First-principles data

[r2SCAN] MgGe(SO4)3 (R3c, #161): electronic band gap at the r2SCAN level without SOC = 3.62 eV
[r2SCAN] K4B10O15(OH)4 (C2/c, #15): band gap pressure coefficient = 154 meV/GPa, calculated V(dE_g/dV) = -5.33 eV, calculated dE_g^dir/d ln V = -5.52 eV, bulk modulus B = 34.6 GPa
[r2SCAN+SOC] Cs2HfW3O12 (C2): spin splitting of the valence band = 6 meV, valence-band linear Rashba/Dresselhaus spin-splitting coefficient = 0.07 eV Å, spin-orbit-induced spin splitting in the conduction band = 180 meV
[r2SCAN] Sm2GeB2O8 (Pbcn): main component Vzz of the EFG tensor at Ge = -6.07 ×10²¹ V/m², ηQ(Ge) = 0.32, abs(CQ) for Ge = 28.8 MHz, highest zero-field quadrupole resonance frequency of the Ge nuclei = 4.75 MHz, main component Vzz of the EFG tensor at B = -0.61 ×10²¹ V/m², ηQ(B) = 0.32
[r2SCAN] PdGeAs4 (P21/c, #14): N(EF) = 0.19 per eV per atom
[r2SCAN+U] PuSbO5 (C2/c, #15): per-atom electron population of the occupied Pu(6d) states = 1.4, VBM-referenced center of mass of the occupied Pu 6d partial DOS = -3.20 eV, per-atom electron population of the occupied Pu(5f) states = 4.7, VBM-referenced center of mass of the occupied Pu 5f partial DOS = -1.27 eV, per-atom electron population of the occupied Sb(5s) states = 0.7, VBM-referenced center of mass of the occupied Sb 5s partial DOS = -8.17 eV
[r2SCAN+rVV10] La6Ir2AsSe3 (C2/m, #12): per-atom electron population of the occupied La(5d) states = 2.0, occupied La 5d band centre relative to EF = -2.95 eV, per-atom electron population of the occupied La(4f) states = 0.2, occupied La 4f band centre relative to EF = -2.38 eV, per-atom electron population of the occupied Ir(5d) states = 8.1, occupied Ir 5d band centre relative to EF = -2.62 eV
[r2SCAN] Tb3NS3 (Pnma, #62): elastic stiffness C44 = 48.6 GPa, elastic stiffness C55 = 43.1 GPa, elastic stiffness C66 = 26.1 GPa
[r2SCAN] Sr2CaTaO6 (C2/m): abs(CQ) for Ca = 1.35 MHz, highest zero-field quadrupole resonance frequency of the Ca nuclei = 0.282 MHz, main component Vzz of the EFG tensor at Ta = -4.99 ×10²¹ V/m², ηQ(Ta) = 0.02, abs(CQ) for Ta = 382 MHz, highest zero-field quadrupole resonance frequency of the Ta nuclei = 81.9 MHz
[r2SCAN+rVV10] Th(C2O4)2·2H2O (C2/c, #15): elastic stiffness C44 = 61.6 GPa, elastic stiffness C55 = 12.9 GPa, elastic stiffness C66 = 13.9 GPa, elastic stiffness C15 = 1.7 GPa, elastic stiffness C25 = 2.6 GPa, elastic stiffness C35 = 5.6 GPa
[r2SCAN+rVV10] La6Co2Ir (P-31m): local magnetic moment on Co = 0.04 μB
[r2SCAN] HfTiMo14 (Cmmm, #65): interband part of Im ε(ω) at a photon energy of 3 eV = 23, interband part of Im ε(ω) at a photon energy of 5 eV = 17
[r2SCAN] Z phase (CrNbN): elastic stiffness C11 = 462 GPa, elastic stiffness C12 = 169 GPa, elastic stiffness C13 = 81.7 GPa, elastic stiffness C33 = 458 GPa, elastic stiffness C44 = 126 GPa, elastic stiffness C66 = 246 GPa
[r2SCAN+rVV10] C8H20N2O2S (C2/c, #15): main component Vzz of the EFG tensor at O = 12.5 ×10²¹ V/m², ηQ(O) = 0.19, abs(CQ) for O = 7.73 MHz, highest zero-field quadrupole resonance frequency of the O nuclei = 2.30 MHz, main component Vzz of the EFG tensor at N = -9.85 ×10²¹ V/m², ηQ(N) = 0.36
[r2SCAN+SOC] MoO3-II: spin splitting of the valence band = 0.00 meV, valence-band linear Rashba/Dresselhaus spin-splitting coefficient = 0.00 eV Å, spin-orbit-induced spin splitting in the conduction band = 0.00 meV, spin-splitting coefficient αCB = 0.00 eV Å
[r2SCAN] Sc4Pd2AuGa (R-3m): Sc 3d projected DOS at the Fermi level (states/eV per Sc atom) = 0.75, Pd 4d projected DOS at the Fermi level (states/eV per Pd atom) = 0.21, Au 5d projected DOS at the Fermi level (states/eV per Au atom) = 0.075, Ga 4s projected DOS at the Fermi level (states/eV per Ga atom) = 0.034, Ga 4p projected DOS at the Fermi level (states/eV per Ga atom) = 0.33
[r2SCAN] Fe2NiPd9 (P4/mmm, #123): per-atom electron population of the occupied Fe(3d) states = 6.3, occupied Fe 3d band centre relative to EF = -4.04 eV, per-atom electron population of the occupied Ni(3d) states = 8.6, occupied Ni 3d band centre relative to EF = -2.32 eV, per-atom electron population of the occupied Pd(4d) states = 9.3, occupied Pd 4d band centre relative to EF = -2.94 eV
[r2SCAN] Y2AcS4 (Cmcm): free-carrier plasma energy without interband screening = 2.53 eV, minimum unscreened ħω_p over polarizations = 1.55 eV, lowest bulk plasmon energy = 1.61 eV, width of the transparent region above the plasmon frequency = 2.22 eV, solar absorptance at zero transmittance = 72 %, visible light transmittance of a 10 nm film = 89 %
[r2SCAN+rVV10 shifted to the HSE06 gap] LiTlOsBr6 (P-31c): RI (long-wavelength limit) = 2.37, high-frequency dielectric constant = 5.60, refractive index n (λ = 589 nm) = 2.51, birefringence in the long-wavelength limit = 0.007, birefringence value (Δn) at λ = 589 nm = 0.251, direct optical absorption onset E_onset at 1 μm⁻¹ = 1.52 eV
[r2SCAN+rVV10] MnGeAsO (P4/nmm, #129): resistivity–mean free path product along the worst axis = 346 ×10⁻¹⁶ Ω m²
[r2SCAN] RbAgH2 (I-42d, #122): electron effective mass in the ab plane = 0.43 m_e, effective mass of electrons along the crystallographic c axis = 0.39 m_e
[r2SCAN+rVV10] KPdNpSe3 (Cmcm, #63): distance between the nearest palladium and selenium atoms = 2.52 Å, distance between the nearest neptunium and selenium atoms = 2.82 Å, distance between the nearest potassium and selenium atoms = 3.30 Å
[r2SCAN] Ca3Ni2Si3 (Cmcm, #63): per-atom electron population of the occupied Ni(3d) states = 8.9, occupied Ni 3d band centre relative to EF = -2.21 eV, per-atom electron population of the occupied Si(3p) states = 3.5, occupied Si 3p band centre relative to EF = -2.52 eV
[r2SCAN+rVV10] Y2CuTe4 (Fd-3m, #227): formation enthalpy = -1.13 eV atom⁻¹